Calculated properties

According to rev-vdW-DF2//r2SCAN+rVV10, the etch step *TaF3 + *F → TaF4(g) (the Ta is an adatom, and takes F from the terrace) on Ta(110) with a terrace F coverage of 0.8 nm⁻² (1.23 nm² slab cell) (remark: not checked against measurements; a higher saddle may lie on the way; the open-shell product is less sure) has an overall barrier (largest rise from any state to a later one, desorption included) of 3.37 eV.

According to BEEF-vdW on rescaled rev-vdW-DF2 geometries, outward diffusion of B at the Si-terminated PtSi(011) surface (axes b < a < c, 1.3 B atoms/nm², from its most stable site 2.37 to 4.73 Å deep to that up to 2.37 Å deep) (remark: not checked against measurements; a host atom moved far off its site) has an overall barrier (without zero-point energy) of 1.04 eV.

According to rev-vdW-DF2//r2SCAN+rVV10, the reaction O-H* + Sn(NEtMe)4 → O-Sn(NEtMe)3* + HNEtMe (first ligand exchange) on hydroxylated rutile SnO2(110), with 4.7 terminal OH and 4.7 bridging OH per nm² (1.29 nm² cell) (remark: r2SCAN+rVV10 missed its lab check on barriers; a barrierless path may exist; a lower path may exist; other bonds change too; sensitive to the slab's thickness) has an overall barrier (largest rise from any state to a later one, desorption included) of 0.87 eV.

According to RPBE on rescaled rev-vdW-DF2 geometries, H diffusing inward at the Al-terminated γ-TiAl(110) surface (indices of the four-atom cell, the most weakly bound atom of an adsorbed layer of 10.2 H atoms/nm² (7 per cell), with the others left on the surface, from its most stable site up to 2.15 Å deep to that 2.15 to 5 Å deep) (remark: not checked against measurements) has an overall barrier (without zero-point energy) of 0.42 eV.

According to rev-vdW-DF2//r2SCAN+rVV10, the reaction O-Zr(NMe2)3* + H2O → O-Zr(NMe2)2(OH)* + HNMe2 (co-reactant's ligand exchange; following O-H* + Zr(NMe2)4 → O-Zr(NMe2)3* + HNMe2; the grafted Zr is bonded to two O and one OH of the surface) on hydroxylated monoclinic HfO2(001), with 7.6 bridging OH per nm² (1.06 nm² cell) (remark: r2SCAN+rVV10 missed its lab check on barriers; a higher saddle may lie on the way; a lower path may exist; the barrier may be largely the molecule's release from another site; the path ends above the lowest product, and the step's own rise may be far lower) has an overall barrier (largest rise from any state to a later one, desorption included) of 0.93 eV.

At the RPBE//r2SCAN+rVV10 level, the ligand transfer F* + SiBr4 → Br* + SiFBr3, which hands Br to a top In atom (originally bonded to 6 F) on InF3(01-12) (1.17 nm² slab cell) (remark: r2SCAN+rVV10 missed its lab check on barriers; a more strongly bound state lies off this path) shows an overall barrier (largest rise from any state to a later one, desorption included) of 0.94 eV.

According to r2SCAN+rVV10 on rescaled rev-vdW-DF2 geometries, inward hopping of F atoms at the stepped (211) facet of Ir (most weakly bound atom of a 9.6 atoms/nm² F adlayer (7 per cell), the rest remaining adsorbed, from its most stable subsurface site within 2.15 Å of the surface to its most stable site at a depth of 2.15–4.3 Å) (remark: not checked against measurements; metastable, as a structure with a displaced host atom lies over 1 eV lower; a lower minimum on the outer side makes the barrier from there higher; the saddle leads to a state with a displaced host atom) has an overall barrier (without zero-point energy) of 1.05 eV.

At the rev-vdW-DF2 level, N out-diffusion at the Si/Ti-terminated (131) face of C54-type TiSi2 (a < b < c setting, N coverage 1.4 nm⁻², outward, lowest-energy site ≤ 2.15 Å deep → lowest-energy surface site) (remark: not checked against measurements) shows an overall barrier (without zero-point energy) of 0.00 eV, a zero-point correction to the barrier of -0.02 eV and a rate prefactor (300 °C) of 6.3e+12 s⁻¹.

According to rev-vdW-DF2//r2SCAN+rVV10, the ligand transfer F* + Sn(acac)2 → acac* + SnF(acac), which hands acac to a top Al atom (originally bonded to 5 F) on α-AlF3(01-12) at its fivefold site (1.92 nm² cell) (remark: r2SCAN+rVV10 missed its lab check on barriers; a higher saddle may lie on the way; a lower path may exist; a more strongly bound state lies off this path; the saddle covers only a later part of the step; the saddle may be that of another motion) has an overall barrier (largest rise from any state to a later one, desorption included) of 0.90 eV.

At the rev-vdW-DF2//r2SCAN+rVV10 level, the etch step (*N)2(*NH)Si(NH2) + HF(g) + HF(g) → (*N)(*NH)SiF(NH2) + *NH + HF(g) (HF breaking the Si-N back bond (to *N), with a second HF as the proton's relay) on Si3N4(0001) (β phase) covered by NH2 at 6.0 per nm² and NH at 6.0 per nm² (1.50 nm² slab cell) (remark: r2SCAN+rVV10 missed its lab check on barriers; a better way to the gas may need less; a higher saddle may lie on the way; the saddle covers only a later part of the step) shows an overall barrier (largest rise from any state to a later one, desorption included) of 2.25 eV.

At the r2SCAN+rVV10 on rescaled rev-vdW-DF2 geometries level, outward diffusion of H at the Ru(10-10) surface (the most weakly bound atom of an adsorbed layer of 14.4 H atoms/nm² (10 per cell), with the others left on the surface, from its most stable site up to 2.15 Å deep to that on the surface) (remark: not checked against measurements; the saddle leads to a state with another adatom moved) shows an overall barrier (without zero-point energy) of 0.37 eV.

According to ωB97M-V//r2SCAN+rVV10, the ligand transfer F* + SiHCl(CH3)2 → Cl* + SiHF(CH3)2, which hands Cl to the added Zn atom (originally bonded to 5 F) on ZnF2(110) + 1 ZnF2 unit (1.65 nm² slab cell) (remark: r2SCAN+rVV10 missed its lab check on barriers; a more strongly bound state lies off this path; the product has a lower form) has an overall barrier (largest rise from any state to a later one, desorption included) of 1.08 eV.

At the rev-vdW-DF2//r2SCAN+rVV10 level, the etch step (*C)3Si• + CCl4(g) → (*C)3SiCl + CCl3(g) (the dangling bond taking Cl from CCl4) on H-covered 4H-SiC(0001) with one adatom bound to each topmost Si (A_cell = 0.98 nm²) (remark: r2SCAN+rVV10 missed its lab check on barriers; no saddle was found; on the hexagonally stacked one of this polytype's two terraces; semilocal DFT tends to lower or remove radicals' barriers) shows an overall barrier (largest rise from any state to a later one, desorption included) of 0.27 eV.

According to r2SCAN+rVV10, the etch step *NiBr + *Br → NiBr2(g) (the Ni is an adatom, and takes Br from the terrace) on Ni(111) with a terrace Br coverage of 1.2 nm⁻² (0.83 nm² slab cell) (remark: not checked against measurements; a higher saddle may lie on the way; the open-shell product is less sure) has an overall barrier (largest rise from any state to a later one, desorption included) of 3.49 eV.

According to r2SCAN+rVV10 on rescaled rev-vdW-DF2 geometries, inward hopping of N atoms at the stepped (321) facet of Mo (10.8 at./nm² of adsorbed N (6 per simulation cell), surface-to-subsurface migration of the weakest-bound atom between its most stable sites, final depth up to 2.15 Å, others as surface spectators) (remark: not checked against measurements; a whole plane shifted sideways, so it may depend on the slab's size) has an overall barrier (without zero-point energy) of 2.18 eV.

At the BEEF-vdW on rescaled rev-vdW-DF2 geometries level, outward diffusion of F at the Si-terminated tetragonal WSi2(112) surface (the most weakly bound atom of an adsorbed layer of 4.8 F atoms/nm² (4 per cell), with the others left on the surface, from its most stable site up to 2.15 Å deep to that on the surface) (remark: not checked against measurements; a host atom moved far off its site; the saddle leads to a state with another adatom moved) shows an overall barrier (without zero-point energy) of 0.92 eV.

According to rev-vdW-DF2//r2SCAN+rVV10, the ligand transfer F* + SiHCl3 → Cl* + SiHFCl2, which hands Cl to a top Zn atom (originally bonded to 4 F and 1 O) on fluorinated wurtzite ZnO(10-10) with 11.9 F/nm² (1.34 nm² slab cell) (remark: r2SCAN+rVV10 missed its lab check on barriers; a higher saddle may lie on the way; a more strongly bound state lies off this path; includes a rearrangement after desorption; the saddle covers only a later part of the step; the surface is metastable, as it has a lower form) has an overall barrier (largest rise from any state to a later one, desorption included) of 0.68 eV.

At the RPBE on rescaled rev-vdW-DF2 geometries level, outward diffusion of C at the stepped Rh(211) surface (1.4 C atoms/nm², from its most stable site up to 2.15 Å deep to that on the surface) (remark: the same calculation in rev-vdW-DF2 missed its lab check) shows an overall barrier (without zero-point energy) of 0.74 eV.

According to rev-vdW-DF2//r2SCAN+rVV10, the etch step *Zr + *NH2 + HCl(g) → *Zr-Cl + NH3(g) (HCl turning NH2 into NH3; once the site has reacted with 2 HCl) on ZrN (100) surface, no adsorbates (1.36 nm² slab cell) (remark: not checked against measurements; a barrierless path may exist; a better way to the gas may need less; a higher saddle may lie on the way; the saddle covers only a later part of the step) has an overall barrier (largest rise from any state to a later one, desorption included) of 1.40 eV.

At the HSE06-D3(BJ)//r2SCAN+rVV10 level, the ligand transfer F* + AlCl(CH3)2 → CH3* + AlFCl(CH3), which hands CH3 to a top In atom (originally bonded to 3 O and 3 F; already with 2 CH3 in place of as many F; already 2.7 Å from its original site) on F-covered bixbyite In2O3(111) with 3.4 F atoms per nm² (1.78 nm² slab cell) (remark: r2SCAN+rVV10 missed its lab check on barriers; other bonds change too; the barrier may be largely the molecule's release from another site; the reagent may bind far more strongly at the surface's O) shows an overall barrier (largest rise from any state to a later one, desorption included) of 2.49 eV.

At the HSE06-D3(BJ)//r2SCAN+rVV10 level, the reaction O-H* + MgCp2 → O-Mg(C5H5)* + CpH (first ligand exchange) on hydroxylated α-Al2O3(0001), with 5.1 terminal OH and 5.1 bridging OH per nm² (1.37 nm² cell) (remark: r2SCAN+rVV10 missed its lab check on barriers; other bonds change too; the path ends above the lowest product, and the step's own rise may be far lower) shows an overall barrier (largest rise from any state to a later one, desorption included) of 0.80 eV.

At the BEEF-vdW on rescaled rev-vdW-DF2 geometries level, inward diffusion of Cl at the Si-terminated IrSi(011) surface (axes b < a < c, 1.3 Cl atoms/nm², from its most stable site on the surface to that up to 2.15 Å deep) (remark: not checked against measurements; a whole plane shifted sideways, so it may depend on the slab's size; the saddle leads to a state with a displaced host atom) shows an overall barrier (without zero-point energy) of 7.16 eV.

At the RPBE on rescaled rev-vdW-DF2 geometries level, outward diffusive transport of F at the mixed Al–Ru termination of RuAl(110) (least strongly bound atom of the F adlayer (5.3 nm⁻², 4 per cell), from its lowest-energy site within 2.15 Å below the surface to its lowest-energy adsorption site, other adatoms remaining on the surface) (remark: not checked against measurements) shows an overall barrier (without zero-point energy) of 0.01 eV.

At the ωB97M-V//r2SCAN+rVV10 level, the ligand transfer F* + Sn(CH3)4 → CH3* + SnF(CH3)3, which hands CH3 to a top Hf atom (originally bonded to 6 F) on HfF4(100) (1.52 nm² slab cell) (remark: r2SCAN+rVV10 missed its lab check on barriers; a more strongly bound state lies off this path) shows an overall barrier (largest rise from any state to a later one, desorption included) of 1.83 eV.

According to r2SCAN+rVV10 on rescaled rev-vdW-DF2 geometries, outward diffusion of P at the Nb(110) surface (1.6 P atoms/nm², from its most stable site 2.15 to 4.3 Å deep to that on the surface) (remark: not checked against measurements) has an overall barrier (without zero-point energy) of 1.53 eV.

According to r2SCAN+rVV10 on rescaled rev-vdW-DF2 geometries, outward diffusive transport of F at the mixed Al–Co termination of CoAl(110) (least strongly bound atom of the F adlayer (4.4 nm⁻², 3 per cell), from its lowest-energy site within 2.15 Å below the surface to its lowest-energy adsorption site, other adatoms remaining on the surface) (remark: not checked against measurements; the slab may have a lower magnetic state) has an overall barrier (without zero-point energy) of 0.13 eV.

At the rev-vdW-DF2 level, outward diffusive transport of O at the mixed Ni–Si termination of NiSi(010) (b < a < c setting, least strongly bound O of an adlayer of 5.2 nm⁻² (3/cell), others kept on the surface, most stable subsurface site (≤ 2.15 Å deep) → most stable surface site) (remark: not checked against measurements; a whole plane shifted sideways, so it may depend on the slab's size; metastable, as a structure with a displaced host atom lies lower; a lower route may have been missed) shows an overall barrier (without zero-point energy) of 0.37 eV, a zero-point correction to the barrier of -0.04 eV and a rate prefactor (300 °C) of 1e+13 s⁻¹.

At the RPBE on rescaled rev-vdW-DF2 geometries level, inward diffusion of F at the Ru/Si-terminated CsCl-type RuSi(110) surface (1.4 F atoms/nm², from its most stable site up to 2.15 Å deep to that 2.15 to 4.3 Å deep) (remark: not checked against measurements; the shallow and deep sites lie at nearly one depth; a host atom moved far off its site; metastable, as a structure with a displaced host atom lies lower) shows an overall barrier (without zero-point energy) of 0.05 eV.

According to rev-vdW-DF2//r2SCAN+rVV10, the etch step *Ti + *OH + HF(g) → *Ti-F + H2O(g) (HF turning OH into H2O; once the site has reacted with 1 HF) on uncovered (110) surface of TiO2 in the rutile structure (1.15 nm² slab cell) (remark: not checked against measurements; a better way to the gas may need less; no saddle was found; sensitive to the slab's thickness) has an overall barrier (largest rise from any state to a later one, desorption included) of 1.49 eV.

At the RPBE//r2SCAN+rVV10 level, the ligand transfer F* + SiCl4 → Cl* + SiFCl3, which hands Cl to the added Zr atom (originally bonded to 6 F; already with 2 Cl in place of as many F) on (100) surface of β-ZrF4 with one ZrF4 unit added (1.54 nm² slab cell) (remark: r2SCAN+rVV10 missed its lab check on barriers; the product has a lower form) shows an overall barrier (largest rise from any state to a later one, desorption included) of 1.92 eV.

According to r2SCAN+rVV10, the ligand transfer F* + Ga(NMe2)3 → NMe2* + GaF(NMe2)2, which hands NMe2 to a top Li atom (originally bonded to 5 F) on LiF(100) (1.18 nm² slab cell) (remark: this method missed its lab check on barriers; a higher saddle may lie on the way; a lower path may exist; no saddle was found; the product has a lower form) has an overall barrier (largest rise from any state to a later one, desorption included) of 4.29 eV.

According to RPBE on rescaled rev-vdW-DF2 geometries, chlorine in-diffusion at Ti(0001) (1.9 Cl/nm², most stable surface site → most stable subsurface site within the top 2.15 Å) (remark: not checked against measurements; magnetic, but relaxed without spin) has an overall barrier (without zero-point energy) of 3.53 eV.